Computed values

formula & system & theory & remark & standard deviation of the formation energy over sites, charge state +1 [eV] \\
\hline
one Cl atom replacing one O atom in a-InGaZnO$_4$ cooled at a rate of 3 K ps⁻¹ & Fermi level at the conduction-band minimum, relative to ½Cl$_2$ and ½O$_2$ & HSE06 (relaxed in HSE06) & a learned potential made the glass; not checked against measurements & 0.63 \\